First-principles data

According to SevenNet-l3i5 (machine-learned potential), Zn2CdMg3O6 (P3m1) (-1% [11-20] uniaxial strain) has an energy relative to the unstrained structure of 0.431 meV per atom and a uniaxial normal stress (compression negative) of -1.057 GPa. According to GGA-PBEsol, ordered Ga0.5Al0.5Bi (P3m1) (biaxial ε∥ = +1%, (0001) plane) has an energy relative to the unstrained structure of 1.746 meV per atom and a mean in-plane stress σ∥ (positive = tensile) of 0.893 GPa. At the PET-OMat-S (machine-learned potential) level, Ni2FeMnP2 (Pmn2_1) (+2% biaxial strain in (001), no Poisson relaxation) shows an energy relative to the unstrained structure of 9.573 meV per atom and a mean in-plane stress σ∥ (positive = tensile) of 6.363 GPa. According to PET-MAD-S 1.6+D3(BJ) (machine-learned potential), ordered Si0.5Ge2.5N4 (Pm) (biaxial ε∥ = -1.5%, (001) plane) has an energy relative to the unstrained structure of 6.561 meV per atom and a mean in-plane stress σ∥ (positive = tensile) of -5.942 GPa. According to MACE-MPA-0 (machine-learned potential), ordered In0.5GaAl0.5O3 (R3) (biaxial ε∥ = +0.5%, (0001) plane) has an energy relative to the unstrained structure of 0.694 meV per atom and a mean in-plane stress σ∥ (positive = tensile) of 2.083 GPa. At the LDA level, Co2LaAs2 (I4/mmm) (biaxial ε∥ = +3%, (001) plane) (remark: doubtful: it includes the strain energy of another functional's geometry) shows an energy relative to the unstrained structure of 27.25 meV per atom. According to SCAN, In4AsN3 (P-43m) (+2.25% [111] uniaxial strain) has an energy relative to the unstrained structure of 3.001 meV per atom and a uniaxial normal stress (compression negative) of 3.103 GPa. According to SevenNet-0 (machine-learned potential), ordered GeS0.5Te0.5 (Cm) (+2% biaxial strain in (001), no Poisson relaxation) has an energy relative to the unstrained structure of 3.918 meV per atom and a mean in-plane stress σ∥ (positive = tensile) of 1.105 GPa. According to GGA-PBE, o-HfO2 (Pca2_1) (biaxial ε∥ = +1%, (001) plane) (remark: doubtful) has an energy relative to the unstrained structure of 2.707 meV per atom. According to rigid-ion Morse (force field), ordered Sn0.25Ge0.25Si0.5O2 (C2) (-1% [100] uniaxial strain) has an energy relative to the unstrained structure of 0.151 meV per atom and a uniaxial normal stress (compression negative) of -0.243 GPa. According to GGA-PBEsol, SnSi6C7 (R3m) (uniaxial ε_[0001] = +2.4%, ε⊥ = 0) has an energy relative to the unstrained structure of 9.624 meV per atom and a uniaxial normal stress (compression negative) of 11.44 GPa. According to PBE+D3(BJ), AlAsS2Se2 (P-4) (-1% [110] uniaxial strain) has an energy relative to the unstrained structure of 0.068 meV per atom and a uniaxial normal stress (compression negative) of -0.083 GPa. According to PET-MAD-S 1.6 (machine-learned potential), Hf3Zr4C2N5 (I4mm) (-0.8% biaxial strain in the (001) plane) has an energy relative to the unstrained structure of 2.728 meV per atom and a mean in-plane stress σ∥ (positive = tensile) of -4.548 GPa. According to PET-OMAD-S (machine-learned potential), NaSi2N3 (Cmc21) (-1.6% uniaxial strain along [010]) has an energy relative to the unstrained structure of 2.307 meV per atom and a uniaxial normal stress (compression negative) of -4.358 GPa. At the BLYP level, Na6S5O (P31m) (-1.5% biaxial strain in (0001), no Poisson relaxation) shows an energy relative to the unstrained structure of 2.099 meV per atom and a mean in-plane stress σ∥ (positive = tensile) of -0.980 GPa. According to PET-OMat-S+D3(BJ) (machine-learned potential), Mo2WS4Se2 (Cm) (+0.75% [010] uniaxial strain) has an energy relative to the unstrained structure of 0.592 meV per atom and a uniaxial normal stress (compression negative) of 1.363 GPa.